According to r²SCAN, NaBiO₂ (space group C2/c) has an energy of formation of -1.49 eV/atom.